Calculated properties

Within DFT (PBE), Sn6Ge3PbSi2 [C2] is found to have an average distance from Si to its 4 nearest neighbors of 2.645 Å and an average distance from Pb to its 4 nearest neighbors of 2.896 Å.
Within DFT (PBEsol), GeHfO6Si [P2, no. 3] is found to have an average distance from Si to its 4 nearest neighbors of 1.633 Å and an average distance from Hf to its 4 nearest neighbors of 1.938 Å.
Within DFT (PBE), As2Be2GeP2Si [P1, no. 1] is found to have an average distance from Si to its 4 nearest neighbors of 2.352 Å.
Within DFT (PBEsol), Si2GeO6 [C2] is found to have an average distance from Si to its 4 nearest neighbors of 1.628 Å and an average distance from Ge to its 4 nearest neighbors of 1.741 Å.
Within DFT (PBE), ordered Sn0.5Si0.5O2 [P2, no. 3] is found to have an average distance from Si to its 4 nearest neighbors of 1.642 Å.
Within DFT (PBE), Si2Sn [C2/m, no. 12] is found to have an average distance from Si to its 4 nearest neighbors of 2.475 Å.
Within DFT (r2SCAN), Ge9SiSn2 [Cm, no. 8] is found to have an average distance from Si to its 4 nearest neighbors of 2.430 Å and an average distance from Sn to its 4 nearest neighbors of 2.606 Å.
Within DFT (r2SCAN), CdGeO7SiSn [P1, no. 1] is found to have an average distance from Si to its 4 nearest neighbors of 1.634 Å.
Within DFT (PBE), ZrSnSi2O8 [Cm] is found to have an average distance from Si to its 4 nearest neighbors of 1.630 Å and an average distance from Sn to its 4 nearest neighbors of 1.941 Å.
GeMg4N8Si3 [P1, no. 1] was studied in DFT (PBEsol), where its average distance from Si to its 4 nearest neighbors equals 1.756 Å.
Within DFT (PBE), Ge3N8SiSn2 [Pm, no. 6] is found to have an average distance from Si to its 4 nearest neighbors of 1.806 Å and an average distance from Sn to its 4 nearest neighbors of 2.022 Å.
Pb3SiSn4 [Cm, no. 8] was studied in DFT (PBEsol), where its average distance from Si to its 4 nearest neighbors equals 2.705 Å and its average distance from Pb to its 4 nearest neighbors equals 2.851 Å.
Within DFT (PBEsol), Ge5Si3Sn4 [Cm, no. 8] is found to have an average distance from Si to its 4 nearest neighbors of 2.496 Å and an average distance from Ge to its 4 nearest neighbors of 2.539 Å.
GeN4Si2 [P2_1/m, no. 11] was studied in DFT (PBEsol), where its average distance from Si to its 4 nearest neighbors equals 1.744 Å and its average distance from Ge to its 4 nearest neighbors equals 1.830 Å.
Within DFT (r2SCAN), Si3GeN4O2 [P1] is found to have an average distance from Si to its 4 nearest neighbors of 1.701 Å.
Within DFT (PBE), In2Si2O7 [C2/m] is found to have an average distance from Si to its 4 nearest neighbors of 1.643 Å.
PbSiSn2 [Cm, no. 8] was studied in DFT (PBEsol), where its average distance from Si to its 4 nearest neighbors equals 2.652 Å and its average distance from Pb to its 4 nearest neighbors equals 2.820 Å.
Within DFT (PBEsol), Ge3Sn4Si [Cm] is found to have an average distance from Si to its 4 nearest neighbors of 2.564 Å and an average distance from Sn to its 4 nearest neighbors of 2.681 Å.
ordered Si0.75Ge0.25O2 [C2, no. 5] was studied in DFT (PBE), where its average distance from Si to its 4 nearest neighbors equals 1.629 Å and its average distance from Ge to its 4 nearest neighbors equals 1.756 Å.
GeO12Si2Sn3 [P2, no. 3] was studied in DFT (r2SCAN), where its average distance from Si to its 4 nearest neighbors equals 1.625 Å and its average distance from Ge to its 4 nearest neighbors equals 1.740 Å.
C2O6Si [C222, no. 21] was studied in DFT (PBEsol) (remark: doubtful), where its average distance from Si to its 4 nearest neighbors equals 1.599 Å.
Mg4Sn2SiGeN8 [P1] was studied in DFT (PBEsol), where its average distance from Si to its 4 nearest neighbors equals 1.768 Å.
HfO6Si2 [C2, no. 5] was studied in DFT (PBEsol), where its average distance from Si to its 4 nearest neighbors equals 1.630 Å.